Simulation summary

YWN3 in R3c
functional: r2SCAN meta-GGA
formation enthalpy: -1.18 eV atom⁻¹

actinium silicide (AcSi<sub>3</sub>) in P6<sub>3</sub>/mmc
functional: r2SCAN meta-GGA
formation enthalpy: -0.33 eV atom⁻¹

calcium zinc gallium germanide (CaZn<sub>4</sub>Ga<sub>2</sub>Ge<sub>2</sub>) in P4/mmm
functional: r2SCAN meta-GGA
formation enthalpy: -0.12 eV atom⁻¹

Na-Mg-Bi compound NaMgBi in Cmc2<sub>1</sub>
functional: r2SCAN+rVV10
formation enthalpy: -0.48 eV atom⁻¹

sodium lithium iodide (NaLi<sub>3</sub>I<sub>4</sub>) in Pca2<sub>1</sub>
functional: r2SCAN+rVV10
formation enthalpy: -1.36 eV atom⁻¹

GaAlTeO<sub>6</sub> in P312
functional: DFT (PBE)
formation enthalpy: -1.68 eV atom⁻¹

rhombohedral rubidium germanium iodide
functional: r2SCAN+rVV10
formation enthalpy: -0.86 eV atom⁻¹

yttrium bismuth selenide (YBiSe) in P4/nmm
functional: r2SCAN+rVV10
formation enthalpy: -1.42 eV atom⁻¹

Ge<sub>2</sub>AsSeCl<sub>3</sub> in Pm
functional: r2SCAN meta-GGA
formation enthalpy: -0.65 eV atom⁻¹

Ni2F5 in Cmmm
functional: r2SCAN+U
formation enthalpy: -1.98 eV atom⁻¹

yttrium cobalt oxide (YCo<sub>3</sub>O<sub>6</sub>) in C2/m
functional: r2SCAN meta-GGA
formation enthalpy: -1.96 eV atom⁻¹

Te<sub>3</sub>SeO<sub>8</sub> in P2<sub>1</sub>
functional: r2SCAN+rVV10
formation enthalpy: -1.03 eV atom⁻¹

beta-zirconium monosilicide in Cmcm
functional: DFT (PBE)
formation enthalpy: -0.95 eV atom⁻¹
expt.: ZrSi (FeB type, Pnma): formation enthalpy -37 kcal/mol, or -0.802 eV/atom (298 K)

zirconium tantalum carbide (ZrTa<sub>5</sub>C<sub>3</sub>) in P31m
functional: r2SCAN meta-GGA
formation enthalpy: -0.67 eV atom⁻¹

Pt-Be-Zn compound PtBeZn in P4/nmm
functional: r2SCAN meta-GGA
formation enthalpy: -0.50 eV atom⁻¹

barium indium antimonide (BaIn<sub>6</sub>Sb<sub>2</sub>) in P4/mmm
functional: r2SCAN meta-GGA
formation enthalpy: -0.27 eV atom⁻¹

NaPF<sub>6</sub> (sodium hexafluorophosphate) in P4<sub>2</sub>/mcm
functional: r2SCAN meta-GGA
formation enthalpy: -2.94 eV atom⁻¹

rhodium tantalum oxide (RhTaO<sub>4</sub>) in P-42<sub>1</sub>m
functional: r2SCAN+rVV10
formation enthalpy: -2.24 eV atom⁻¹

LiYPd in P-62m
functional: r2SCAN meta-GGA
formation enthalpy: -0.58 eV atom⁻¹

In(NO2)Cl2 in Cmcm
functional: rev-vdW-DF2
formation enthalpy: -0.81 eV atom⁻¹

alpha-calcium silicon nitride
functional: r2SCAN meta-GGA
formation enthalpy: -1.43 eV atom⁻¹

RbZnAsO<sub>4</sub> in P2<sub>1</sub>
functional: r2SCAN meta-GGA
formation enthalpy: -1.74 eV atom⁻¹

HgBr (mercurous bromide) in I4/mmm
functional: HSE06+D3
formation enthalpy: -0.49 eV atom⁻¹
expt.: formation enthalpy -207 kJ/mol for Hg2Br2, or -0.536 eV/atom (tetragonal)

scandium hafnium selenide (Sc<sub>2</sub>HfSe<sub>4</sub>) in C2/m
functional: r2SCAN+rVV10
formation enthalpy: -1.75 eV atom⁻¹